harmonic transition-state theory on rev-vdW-DF2 gives Ta(CH3O)3(NH2)* dissociation to Ta(CH3O)3(NH)* + H* over ε-TaN(10-11) with N termination (remark: this method missed its lab check on barriers; a stray imaginary mode, so a lower structure may lie near) a base-10 logarithm of the forward reaction rate constant in s⁻¹ at 200 °C of 3.8, a base-10 logarithm of the forward reaction rate constant in s⁻¹ at 300 °C of 5.5, a base-10 logarithm of the forward reaction rate constant in s⁻¹ at 400 °C of 6.8 and a log₁₀(k_−1/s⁻¹), reverse step, per site with θ = 1 for each reacting adsorbate, T = 300 °C of -3.2.
DFT (LDA) predicts that wurtzite AlN alloyed with Sr and Si at 12.5% and 12.5% of the cation sites, respectively (0 GPa, Al36Sr6Si6N48 quasirandom supercell, single configuration, one polar domain) (remark: the same calculation in r2SCAN+rVV10 missed its lab check) has a d33 of 5.5 pm/V, a d31 of -2.4 pm/V, a d15 of -4.8 pm/V and a film piezoelectric modulus d33,f under substrate clamping, along c of 3.87 pm/V.
r2SCAN+rVV10 gives a free-standing (-111) film of 5 cation layers cut from monoclinic (P21/c) HfO2 (with 1 × (O added as a peroxide) on each face per 44 Å² cell) (remark: not checked against measurements) an average Bader charge per cation in cation layer 1 from each surface, both sides averaged of 2.63 e, an average Bader charge per cation in cation layer 2 from each surface, both sides averaged of 2.66 e and an average Bader charge per cation in cation layer 3 from each surface, both sides averaged of 2.65 e.
r2SCAN ΔSCF on HSE06 geometries gives an O atom (bonded to 1 Zn at 1.98 Å and 3 In at 2.08 to 2.16 Å; 6.6 Å into the amorphous In3GaZn2O8 from the interface) in a stack of amorphous Al2O3 on amorphous In3GaZn2O8 (remark: atoms' shifts narrowly missed their lab check; one small model of the interface) an O 1s binding energy shift relative to the average inside the amorphous In3GaZn2O8 of 0.01 eV.
RPBE//rev-vdW-DF2 predicts that the reaction Ni(CH3N(CH2)CH2CH(CH3)O)* → Ni* + CH3N(CH2)CH2CH(CH3)O* on Ni-terminated δ-Ni2Si(100) (axes b < a < c) (remark: this method puts whole depositions too far uphill) has a ΔE of reaction with adsorbates at infinite separation of -0.20 eV.
DFT-r2SCAN predicts that C on Al's site next to a vacancy of Al in α-Al2O3 (space group R-3c) (charge -3, C3 symmetry, local vibrational mode: the highest of 2, 2-fold degenerate) (remark: its lab check passed, but had no case like this) has a harmonic vibrational frequency of 1133 cm^-1, a harmonic vibrational wavenumber (fewer displacements, as in the comparison of functionals) of 1135 cm^-1 and a vibrational frequency in the harmonic approximation with the defect's C labelled as ¹³C rather than ¹²C of 1102 cm^-1.
harmonic transition-state theory on RPBE//rev-vdW-DF2 predicts that the reaction C2* → 2 C* on Ni(111) has a base-10 logarithm of the forward reaction rate constant in s⁻¹ at 200 °C of -3.3, a base-10 logarithm of the forward reaction rate constant in s⁻¹ at 300 °C of -0.4, a base-10 logarithm of the forward reaction rate constant in s⁻¹ at 400 °C of 1.6 and a log₁₀(k_−1/s⁻¹), reverse step, per site with θ = 1 for each reacting adsorbate, T = 300 °C of 4.3.
r2SCAN+rVV10 predicts that the reaction MoOCl4 → MoOCl3* + Cl* at a full inhibitor layer of pyridine (bound by pyridine → C5H4N* + ½ H2; 4.5 per nm²) on clean TiN(100) surface (surface cell area 1.78 nm²) (remark: not checked against measurements; its electronic state is in doubt) has an ETS − E(separated reactants) of -1.90 eV and an inhibitor-induced shift in transition-state energy (inhibited minus uninhibited surface, each at its best site) of 3.56 eV.
PBEsol with spin–orbit coupling + Landauer transport gives the Σ57 (871)[-111] symmetric tilt grain boundary in bcc W (remark: the same calculation in r2SCAN missed its lab check) a specific resistance (resistance × area) of 1.05 fΩ m², a mean reflection coefficient for electrons of 44.3 % and a conductance per area from the Landauer formula of 0.4221 ×10¹⁵ S/m².
PBEsol + Landauer transport gives Co at the (11-22)[1-100] symmetric tilt grain boundary in hcp Ru (taking the place of ruthenium atoms, 4.23 solute atoms per square nanometre) (remark: the same calculation in r2SCAN missed its lab check on pure metals' clean boundaries; the functionals differ widely on the added resistance; what a magnetic solute adds depends strongly on the functional; the functionals differ on the solute's moment; may not be converged; its magnetic state is unsure) a spin-up specific resistance of 0.884 fΩ m² and a spin-down RA product of 0.884 fΩ m².
HSE06 on r2SCAN geometries gives an O atom (bonded to 2 In and 1 Ga at 1.84 to 2.14 Å) in a-InGaZnO4 at a low density of 4.75 g/cm³ (pristine, quenched model 2) (remark: such values missed their lab check; a learned potential made the glass) a nuclear quadrupole coupling constant C_Q of ¹⁷O of 4.41 MHz.
rev-vdW-DF2 gives the surface reaction BHCl_ads → BCl_ads + H_ads on single-crystal Mo(110) (remark: this method missed its lab check) a reaction barrier measured from the adsorbed reactant of 0.23 eV.